DFT results

| Compound | Space group | System | Theory | Remark | Result |
|---|---|---|---|---|---|
| the reaction CNH2* → CNH* + H* on Al-terminated NiAl(100) | - | - | harmonic transition-state theory on r²SCAN+rVV10//rev-vdW-DF2 | the same calculation in rev-vdW-DF2 missed its lab check on barriers | decadic logarithm of the forward rate coefficient in s⁻¹ at 200 °C 2.7; decadic logarithm of the forward rate coefficient in s⁻¹ at 300 °C 4.6; decadic logarithm of the forward rate coefficient in s⁻¹ at 400 °C 5.8; log10(k_rev/s⁻¹) at 300 °C, per site at unit coverages -5.2 |
| TaN | P-6m2 | P trapped at a vacancy of N, P next to 6 Ta and 8 N | r²SCAN | rough, from a coarse k-mesh | relaxation volume ΔV_rel 10.3 Å³ |
| Ga substituting for Al at the Σ9 (221)[1-10] symmetric tilt grain boundary in fcc Al | - | one Ga atom per 0.48 nm² of boundary, pulled along its normal at 0 K with the lateral lattice held, 80-site bicrystal 5.6 Å across at its narrowest with boundaries 14 Å apart, strain counted from the clean bicrystal's length, tension positive | r²SCAN | a rearranged structure's, as it has already given way in part | σ_nn(ε = 15%) 8.2 GPa; σ_nn(ε = 18%) 9.1 GPa; σ_nn(ε = 19.5%) 9.1 GPa |
| sublimation of solid HgI2 to gaseous HgI2 | - | layered solid with P42/nmc symmetry and 2 formula units per primitive unit cell | r²SCAN+rVV10//rev-vdW-DF2 | the same calculation in rev-vdW-DF2 missed its lab check on differences between like compounds; the volume may be wrong, to judge by measurements | sublimation energy excluding zero-point and thermal contributions 90.4 kJ/mol; ΔH_sub(298 K) 86.8 kJ/mol |
| bilayer of α-In2Se3-type Al2Te3 (fourfold side down) with its upper layer shifted 7/12 of the cell's long diagonal from AbBcA AcCbA stacking | - | sites lettered from the bottom, anions in capitals, AbBcA BaAcB is at 1/3 | r²SCAN+rVV10 | not checked against measurements; rough, as the gap is nearly or fully closed | stacking energy relative to AbBcA BaAcB 11.10 meV per unit cell; distance from the top atomic plane of the lower layer to the bottom atomic plane of the upper layer 3.637 Å; electrostatic potential difference (vacuum above minus vacuum below) -2513.9 mV |
| Al7BN8 | Cm | Na_Al, atomically ordered alloy, substitution at the 4b Wyckoff site, 4 neighbouring N atoms, average site–N distance 1.90 Å | DD-RSH-CAM | this charge state isn't settled | nearest-neighbour distance d_NN of Na (neighbour: N), charge +4 2.20 Å; off-center displacement of Na (charge state +4) 1.75 Å; nearest-neighbour distance d_NN of Na (neighbour: N), charge +2 2.15 Å; off-center displacement of Na (charge state +2) 0.94 Å; nearest-neighbour distance d_NN of Na (neighbour: N), charge +1 2.13 Å; off-center displacement of Na (charge state +1) 0.78 Å |
| the gas-phase ligand exchange TaH2(CH3)Cl2 + AlH3 → TaH3Cl2 + AlH2(CH3) | - | - | collision-limit rate theory on ωB97M-V//ωB97X-D3(BJ) | not checked against measurements; no saddle was found, and the real rate may be far lower; the pair may be trapped as a complex | upper-bound log₁₀[k_∞(100 °C)/(cm³ molec⁻¹ s⁻¹)] -9.4; upper-bound log₁₀[k_∞(200 °C)/(cm³ molec⁻¹ s⁻¹)] -9.3; upper-bound log₁₀[k_∞(300 °C)/(cm³ molec⁻¹ s⁻¹)] -9.3; upper-bound log₁₀[k_∞(400 °C)/(cm³ molec⁻¹ s⁻¹)] -9.2 |
| cleavage of SiHCl3* into SiHCl2* and Cl* on CoSi(100) with Co/Si termination and 8.5 preadsorbed Cl per nm² | - | surface cell area 1.17 nm² | RPBE//rev-vdW-DF2 | the surface itself rearranges; the saddle has no imaginary mode on a rigid slab; the layer rearranges into a higher form than its reference, and a lower one may exist; the reactant is unbound in this method, so this means little | forward barrier E_a,fwd, referenced to the adsorbed reactant 4.37 eV |